{"compound": "LaPd₄Au", "space_group": "#65", "method": "DFT-r2SCAN", "shear modulus of elasticity [GPa]": 47.1, "modulus of elasticity in tension [GPa]": 127, "Poisson's ratio σ": 0.35, "ρ [g/cm³]": 11.1, "bulk modulus under hydrostatic loading [GPa]": 137, "universal anisotropy factor AU": 0.22}
{"compound": "SrCa₃Sb₃", "space_group": "#198", "method": "r²SCAN+rVV10", "shear modulus of elasticity [GPa]": 19.6, "modulus of elasticity in tension [GPa]": 50.7, "Poisson's ratio σ": 0.29, "ρ [g/cm³]": 4.35, "bulk modulus under hydrostatic loading [GPa]": 40.8, "universal anisotropy factor AU": 0.48}
{"compound": "Ta2NbIr3", "space_group": "Imma", "method": "DFT-r2SCAN", "shear modulus of elasticity [GPa]": 102, "modulus of elasticity in tension [GPa]": 274, "Poisson's ratio σ": 0.34, "ρ [g/cm³]": 17.9, "bulk modulus under hydrostatic loading [GPa]": 273, "universal anisotropy factor AU": 0.87}
{"compound": "ScGa₂MoO₆", "space_group": "#15", "method": "r²SCAN+U", "shear modulus of elasticity [GPa]": 66.4, "modulus of elasticity in tension [GPa]": 176, "Poisson's ratio σ": 0.33, "ρ [g/cm³]": 5.27, "bulk modulus under hydrostatic loading [GPa]": 169, "universal anisotropy factor AU": 0.21}
{"compound": "ZnAl₂Te₄ (zinc aluminum telluride)", "space_group": "#111", "lab value": "ZnAl2Te4 (defect chalcopyrite, I-4): density 4.95 g/cm³ (structure assignment uncertain)", "method": "r²SCAN+rVV10", "shear modulus of elasticity [GPa]": 23.7, "modulus of elasticity in tension [GPa]": 59.5, "Poisson's ratio σ": 0.26, "ρ [g/cm³]": 4.94, "bulk modulus under hydrostatic loading [GPa]": 41.0, "universal anisotropy factor AU": 0.89}
{"compound": "CaRuGe₃", "space_group": "#194", "method": "DFT-r2SCAN", "shear modulus of elasticity [GPa]": 43.9, "modulus of elasticity in tension [GPa]": 116, "Poisson's ratio σ": 0.32, "ρ [g/cm³]": 6.43, "bulk modulus under hydrostatic loading [GPa]": 106, "universal anisotropy factor AU": 1.1}
{"compound": "Sc₄Zr₅", "space_group": "#139", "method": "DFT-r2SCAN", "shear modulus of elasticity [GPa]": 32.4, "modulus of elasticity in tension [GPa]": 84.3, "Poisson's ratio σ": 0.30, "ρ [g/cm³]": 4.92, "bulk modulus under hydrostatic loading [GPa]": 70.3, "universal anisotropy factor AU": 1.3}
{"compound": "La₂Pd₄GeAs₃", "space_group": "#115", "method": "DFT-r2SCAN", "shear modulus of elasticity [GPa]": 36.4, "modulus of elasticity in tension [GPa]": 99.0, "Poisson's ratio σ": 0.36, "ρ [g/cm³]": 8.48, "bulk modulus under hydrostatic loading [GPa]": 117, "universal anisotropy factor AU": 0.11}
{"compound": "La₃Co₇Zn₂", "space_group": "#166", "method": "DFT-r2SCAN", "shear modulus of elasticity [GPa]": 23.2, "modulus of elasticity in tension [GPa]": 64.2, "Poisson's ratio σ": 0.38, "ρ [g/cm³]": 8.08, "bulk modulus under hydrostatic loading [GPa]": 89.3, "universal anisotropy factor AU": 3.5}
{"compound": "MnNiCuGa", "space_group": "F-43m", "method": "DFT-r2SCAN", "shear modulus of elasticity [GPa]": 46.9, "modulus of elasticity in tension [GPa]": 127, "Poisson's ratio σ": 0.36, "ρ [g/cm³]": 8.25, "bulk modulus under hydrostatic loading [GPa]": 147, "universal anisotropy factor AU": 7.7}
{"compound": "ScZrGa", "space_group": "#69", "method": "DFT-r2SCAN", "shear modulus of elasticity [GPa]": 40.4, "modulus of elasticity in tension [GPa]": 105, "Poisson's ratio σ": 0.30, "ρ [g/cm³]": 5.50, "bulk modulus under hydrostatic loading [GPa]": 89.1, "universal anisotropy factor AU": 2.0}
{"compound": "BiMn₂PtO₈", "space_group": "#65", "method": "r²SCAN+U", "shear modulus of elasticity [GPa]": 84.9, "modulus of elasticity in tension [GPa]": 224, "Poisson's ratio σ": 0.32, "ρ [g/cm³]": 8.06, "bulk modulus under hydrostatic loading [GPa]": 204, "universal anisotropy factor AU": 2.8}